LaAuIn6 (space group P4/mmm) was studied in r²SCAN, where its theoretical band gap with spin-orbit coupling equals 0.00 eV.